DFT results

[r²SCAN with spin–orbit coupling] alpha-NaOH, electrons as charge carriers: S (600 K, doping 1e+18 cm⁻³) = -496 uV/K, S (600 K, doping 1e+19 cm⁻³) = -301 uV/K, S (600 K, doping 1e+20 cm⁻³) = -126 uV/K
[r²SCAN with spin–orbit coupling] Ba2BiScO6 (Fm-3m, No. 225), hole carriers: S (600 K, doping 1e+18 cm⁻³) = 808 uV/K, S (600 K, doping 1e+19 cm⁻³) = 610 uV/K, S (600 K, doping 1e+20 cm⁻³) = 411 uV/K, S (600 K, doping 1e+21 cm⁻³) = 214 uV/K
[r²SCAN with spin–orbit coupling] Zn3In2Te6 (R3), holes (remark: The undoped crystal's own electrons and holes change the coefficient by 10 μV/K or more up to 10¹⁸ per cm³ at 900 K, and the second set's often at heavier doping and lower temperature too. Those values hang on the gap, and on giving electrons and holes the same relaxation time. r2SCAN usually makes a gap too narrow. HSE06 gives these bands a gap of 1.25 eV): S (600 K, doping 1e+18 cm⁻³) = 574 uV/K, S (600 K, doping 1e+19 cm⁻³) = 377 uV/K, S (600 K, doping 1e+20 cm⁻³) = 189 uV/K, S (600 K, doping 1e+21 cm⁻³) = 57 uV/K
[r²SCAN with spin–orbit coupling] SrCa5Se6 (C2/m, No. 12), hole carriers: S (600 K, doping 1e+18 cm⁻³) = 583 uV/K, S (600 K, doping 1e+19 cm⁻³) = 386 uV/K, S (600 K, doping 1e+20 cm⁻³) = 198 uV/K, S (600 K, doping 1e+21 cm⁻³) = 71 uV/K
[r²SCAN with spin–orbit coupling] Ca2TiO4 (Fddd, No. 70), hole carriers: S (600 K, doping 1e+18 cm⁻³) = 794 uV/K, S (600 K, doping 1e+19 cm⁻³) = 596 uV/K, S (600 K, doping 1e+20 cm⁻³) = 398 uV/K, S (600 K, doping 1e+21 cm⁻³) = 202 uV/K
[HSE06 with spin–orbit coupling] Ba4MgSi2N6 (Fddd, No. 70), hole carriers: S (600 K, doping 1e+18 cm⁻³) = 764 uV/K, S (600 K, doping 1e+19 cm⁻³) = 565 uV/K, S (600 K, doping 1e+20 cm⁻³) = 367 uV/K, S (600 K, doping 1e+21 cm⁻³) = 169 uV/K
[HSE06 with spin–orbit coupling] PbSb2O6 (P-31m), electrons: S (600 K, doping 1e+18 cm⁻³) = -470 uV/K, S (600 K, doping 1e+19 cm⁻³) = -275 uV/K, S (600 K, doping 1e+20 cm⁻³) = -109 uV/K
[HSE06 with spin–orbit coupling] LiScSiO4 (Pnma, No. 62), hole carriers: S (600 K, doping 1e+18 cm⁻³) = 801 uV/K, S (600 K, doping 1e+19 cm⁻³) = 602 uV/K, S (600 K, doping 1e+20 cm⁻³) = 404 uV/K, S (600 K, doping 1e+21 cm⁻³) = 202 uV/K
[r²SCAN with spin–orbit coupling] Pb5ZrTi4O15 (Cmm2, No. 35), hole carriers: S (600 K, doping 1e+18 cm⁻³) = 576 uV/K, S (600 K, doping 1e+19 cm⁻³) = 378 uV/K, S (600 K, doping 1e+20 cm⁻³) = 191 uV/K, S (600 K, doping 1e+21 cm⁻³) = 57 uV/K
[HSE06 with spin–orbit coupling] SrCaMg2Sn2 (P3m1, No. 156), hole carriers: S (600 K, doping 1e+18 cm⁻³) = -41 uV/K, S (600 K, doping 1e+19 cm⁻³) = -40 uV/K, S (600 K, doping 1e+20 cm⁻³) = -31 uV/K, S (600 K, doping 1e+21 cm⁻³) = 37 uV/K
[r²SCAN with spin–orbit coupling] RbK2PdF5 (P4/mbm, No. 127), hole carriers (remark: The holes are so heavy that they may hop rather than move in bands, which the calculation assumes): S (600 K, doping 1e+18 cm⁻³) = 841 uV/K, S (600 K, doping 1e+19 cm⁻³) = 642 uV/K, S (600 K, doping 1e+20 cm⁻³) = 444 uV/K, S (600 K, doping 1e+21 cm⁻³) = 242 uV/K
[HSE06 with spin–orbit coupling] CaHf(BO3)2 (R-3, No. 148), electrons as charge carriers: S (600 K, doping 1e+18 cm⁻³) = -736 uV/K, S (600 K, doping 1e+19 cm⁻³) = -538 uV/K, S (600 K, doping 1e+20 cm⁻³) = -341 uV/K, S (600 K, doping 1e+21 cm⁻³) = -154 uV/K